crystal & space group & case & method & remark & result \\
\hline
tetragonal Ti2V2Ru(101) surface & I4/mmm & half a plane of Ru termination above V & r²SCAN & - & azimuthally averaged tensile surface stress 2.1 N/m \\
rhombohedral K4Er3ScO8 & R-3m & H_i, in the growth limit that most favours this defect & r²SCAN with HSE06 band edges & - & formation energy ΔE_f with the Fermi level at the center of the bandgap 1.40 eV \\
orthorhombic NaCdVO4(100) surface & Cmcm & O termination above NaCdVO2, from the bulk band edges & r²SCAN & - & ionization energy 6.83 eV \\
Co2Fe0.25Ta0.75Ga & Fm-3m & random substitutional alloy & r²SCAN & - & E_mix 20.8 meV/atom; interaction parameter Ω 0.444 eV per shared site; net spin magnetic moment per atom 0.69 μB per atom; calculated density 11.13 g/cm^3; (V − V_Vegard)/V_Vegard 0.4 % \\
cubic Ba2TiSnO6 & Fm-3m & F_O & HSE06 & further charges may be stable & donor level (1+/0) above E_v 3.72 eV; donor level (1+/0) below E_c 0.76 eV; acceptor level (0/1−) above E_v 4.25 eV; acceptor level (0/1−) below E_c 0.23 eV \\
kotoite-type Mn3(BO3)2(011) surface & - & O termination above MnO & r²SCAN+U & - & unoccupied surface-state position below the conduction band edge 0.36 eV; azimuthally averaged tensile surface stress 0.3 N/m \\
orthorhombic Mn2B3(131) surface & Cmcm & B termination above B and MnB & r²SCAN & - & site-projected magnetic moment of the outermost Mn atoms 3.00 Bohr magnetons \\
tetragonal Ag2HgSnS4 & I-42m & Ag_Hg + Hg_Ag antisite pair, charge: 0 & r²SCAN+rVV10 & - & ΔE for site exchange of a nearby atom pair 0.18 eV \\
tetragonal PrCuAl3(101) surface & I4mm & half a plane of Pr termination above Al and Cu and, on the other side, half a plane of Pr termination above Al and Al & r²SCAN & - & average surface energy 1.55 J/m2; half the trace of the mean surface stress tensor (tensile positive) 0.9 N/m \\
tetragonal AgHg2InS4(001) surface & I-42m & half a plane of Hg termination above 2 S, from the bulk band edges & HSE06 & - & ionization energy 5.90 eV \\
orthorhombic CsAs2Se3 & Pnma & Cl_Se, 4c (0.09, 0.25, 0.59) & r²SCAN+rVV10 with HSE06 band edges & - & zero-phonon energy for hole capture at a centre of charge 0 1.16 eV; reorganization energy for hole capture by the q = 0 defect 0.48 eV; ⟨ħω⟩ (h⁺ capture, initial q = 0) 12 meV; HR factor S, lower limit (h⁺ capture, charge state 0) 40.2; classical activation energy for non-radiative capture of a hole by the defect with charge 0 0.24 eV; E_em (radiative h⁺ capture, initial charge 0) 0.68 eV \\
orthorhombic LaZn3As3 & Pnma & Zn_As, Wyckoff position 4c at (0.14, 0.25, 0.57), growth conditions giving the defect its lowest formation energy & r²SCAN with HSE06 band edges & - & formation energy ΔE_f with the Fermi level at the center of the bandgap 1.50 eV \\
tetragonal Ag2InGaTe4 & I-4 & vanadium incorporated on the Ga sublattice & r²SCAN+rVV10 with HSE06 band edges & further charges may be stable & acceptor level (0/1−) above E_v 1.10 eV; acceptor level (0/1−) below E_c 0.03 eV \\
rutile SnO2 & - & Ca_Sn & HSE06 & the host may rearrange around Ca_Sn(+2) & double donor level (2+/1+) above E_v 0.12 eV; double donor level (2+/1+) below E_c 2.73 eV \\
orthorhombic MgSnAsP & I2_12_12_1 & Al_Sn, in the growth limit that most favours this defect & r²SCAN+rVV10 with HSE06 band edges & - & energy of formation for net charge +1 with the electron chemical potential at the VBM 1.57 eV; energy of formation for net charge 0 with the electron chemical potential at the VBM 1.49 eV; energy of formation for net charge -1 with the electron chemical potential at the VBM 1.53 eV \\
hexagonal La2O3 & P-3m1 & F on O's site next to Si on La's site & r²SCAN & some electrons of F_O–Si_La(-5) may be the host's own; F_O–Si_La(-5) may not be converged; the host may rearrange around F_O–Si_La(-5) & transition level (0/5−) above E_v 4.02 eV \\
monoclinic Cu2(OH)3Cl(001) surface & P2_1/m & Cl termination above H & r²SCAN+rVV10 & - & calculated electronic band gap of the surface 1.05 eV \\
tetragonal AgCuZnSnSe4 & I-4 & V_Sn & HSE06 & - & double donor level (2+/1+) above E_v 0.17 eV; double donor level (2+/1+) below E_c 0.62 eV; donor level (1+/0) above E_v 0.29 eV; donor level (1+/0) below E_c 0.50 eV \\
AgBiO2 & P21/m & - & r²SCAN+rVV10 & - & depth of the monolayer conduction band minimum below the vacuum level 2.64 eV; monolayer thickness between outermost atomic centers 3.57 angstrom; d_interlayer (bulk) 5.70 angstrom; shortest interatomic distance between layers 3.31 angstrom \\
monoclinic Cu2Al2Te3Se & C2 & neutral V_Cu, at the Cu-rich extreme & r²SCAN+rVV10 & - & formation energy before relaxation 0.36 eV \\
orthorhombic BaSi6N8 & Imm2 & H_i, in the growth limit that most favours this defect & r²SCAN with HSE06 band edges & further charges may be stable & formation energy ΔE_f with the Fermi level at the center of the bandgap 0.80 eV \\
monoclinic SrLaO2(O2) & Cm & (100)-oriented surface, O termination above La, from the bulk band edges & r²SCAN & - & E_vac − E_CBM 3.19 eV \\
yttrium gallium garnet (Y3Ga5O12) & - & Mg_Ga, Wyckoff position 16a (0, 0, 0) & r²SCAN with HSE06 band edges & further charges may be stable & number of unpaired electrons in the 0 charge state 1; number of unpaired electrons in the -1 charge state 0.00 \\
Ba4Ta2O9 & P63/m & Mo on Ta's site & r²SCAN with HSE06 band edges & - & number of unpaired electrons in the +1 charge state 0.00; number of unpaired electrons in the 0 charge state 1; number of unpaired electrons in the -1 charge state 2; number of unpaired electrons in the -2 charge state 3; number of unpaired electrons in the -3 charge state 2 \\
Ba5Ta4O15 & P-3m1 & O migration by the vacancy mechanism, charge: -2, path: the easiest & r²SCAN on a learned potential's paths & - & E_mig 1.43 eV \\
AuAlTe2 & Ibam & Pm on Au's site & r²SCAN+rVV10 with HSE06 band edges & further charges may be stable & non-4f unpaired-electron count for net charge +2 0.00; non-4f unpaired-electron count for net charge +1 1 \\
orthorhombic Cu2ZnGeSe2S2(111) surface & Fmm2 & half a plane of Zn termination above Se, from the bulk band edges & r²SCAN & - & ionization energy 4.74 eV \\
triclinic C4H14F2N2O10P2U2(10-2) surface & P-1 & OF termination above 2 H & r²SCAN+rVV10 & - & surface energy γ 0.46 J/m2 \\
Sn2O3 & C2/m & (10-1) surface, ending in O over SnO, from the bulk band edges & r²SCAN+rVV10 & - & E_vac − E_CBM 3.94 eV \\
La2W2O9 & P-1 & V on W's site, site 2i at 0.34 0.35 0.8 & r²SCAN with HSE06 band edges & - & zero-phonon line energy E_ZPL for capture of an electron by the defect with charge 0 3.10 eV; structural relaxation energy after a defect of charge 0 captures an electron 1.37 eV; average phonon energy for electron capture in charge state 0 57 meV; Huang–Rhys factor S (lower bound, electron capture, q = 0) 23.9; classical CC-diagram barrier to nonradiative electron trapping by a defect of charge 0 0.55 eV; peak emission energy E_em for electron capture at charge 0 (if radiative) 1.73 eV \\
BiCrS2 & P21/m & - & r²SCAN+rVV10 & - & electronic density of states N(E_F) with SO coupling 0.15 per eV per atom \\
Si2ON2 & Cmc21 & Al on Si's site & HSE06 & further charges may be stable & acceptor level (0/1−) above E_v 0.75 eV; acceptor level (0/1−) below E_c 5.83 eV \\